reaction Ru(EtCp)2* → Ru(EtCp)* + (EtCp)* on Ru(0001) precovered with 0.6 (EtCp) per nm², 1.59 nm² cell
functional: rev-vdW-DF2
remark: DFT didn't follow the whole path
length of the breaking Ru-C bond in the transition state: 2.29 angstrom
magnitude of the TS imaginary frequency with the slab atoms held fixed: 77 cm⁻¹
net Bader charge of the adsorbate at the transition state: -0.22 e
ZPE correction to E_a,fwd: -0.13 eV